Q: What does r2SCAN+rVV10 give for the antipolar Pbca phase of ZrO2 with Tm substituted on 6.25% of the cation sites and 1.56% of the O sites vacant for charge compensation (no applied stress, one SQS realization with cell contents Zr30Tm2O63)?
A: The Bader charge of Tm (average) is 2.20 e, the Bader charge of Zr (average) is 2.69 e and the Bader charge of O (average) is -1.35 e.